When the point defect Cl_O in α-Al2O3 (space group R-3c) (charge state +1, free-carrier scattering neglected, defect concentration 1 × 10²⁰ cm⁻³, directionally averaged) is calculated with HSE06 (partly with r²SCAN force constants) + T-matrix and Boltzmann transport (remark: the same calculation in r2SCAN missed its lab check on dopants that give free carriers; the defect's scattering is probably a little low), the relative decrease in lattice thermal conductivity κL at 300 K is 14 % and the thermal resistivity increment ΔW (300 K) is 4.3 m K/kW.
When a C atom (bonded to 3 H and Si; one of 4 alike) of intact adsorbed SiMe3(NHSiMe3) on clean C54 TiSi2(001) surface (adsorbed at a surface density of 0.64 × 10¹⁴ per cm²) is calculated with r²SCAN+rVV10 (remark: the thin slab distorts; the surface is metastable, as it has a lower form; a bond of the surface opens), the bond length d(C-H) is 1.09 Å, the bond length d(C-Si) is 1.86 Å and the height above the topmost non-hydrogen atom of the adsorbate-free surface is 3.9 Å.
We ran transition-state theory on HSE06-D3(BJ)//r²SCAN+rVV10 on the reaction O-H* + Hf(NMe2)4 → O-Hf(NMe2)3* + HNMe2 (Hf(NMe2)4 = tetrakis(dimethylamido)hafnium) at a full inhibitor layer of trimethoxy(phenyl)silane (bound by SiPh(OMe)3 + H* → SiC8H11O2* + CH4O; 2.5 per nm²) on amorphous HfO2 with 6.7 OH/nm² (1.19 nm² surface unit cell, gas-phase pressure of 10 Pa) (remark: not checked against measurements; from a constrained structure, not a true saddle; one patch of a glass that a learned potential made; the final products' energy is unknown; with estimated vibrations) and found that its log10 of the site-normalised net rate (s⁻¹) at 150 °C, parallel reactions not considered is -52.4, its log10 of the site-normalised net rate (s⁻¹) at 250 °C, parallel reactions not considered is -43.4 and its log10 of the site-normalised net rate (s⁻¹) at 350 °C, parallel reactions not considered is -37.3.
When the reaction Ru(EtCp)2 → C14H17Ru* + H* (by C-H scission; Ru(EtCp)2 = bis(ethylcyclopentadienyl)ruthenium) at a full inhibitor layer of butylamine (bound by BuNH2 → C4H10N* + ½ H2; 2.5 per nm²), less one molecule per cell, on clean Ru(0001) surface (1.57 nm² periodic slab model) is calculated with r²SCAN+rVV10 (remark: an unconfirmed saddle; the inhibitors move aside, over an unknown barrier), the QTAIM charge of the reacting Ru atom at the transition state is 0.09 e, the QTAIM charge of the reacting C atom at the transition state is -0.26 e and the QTAIM charge of the reacting H atom at the transition state is -0.01 e.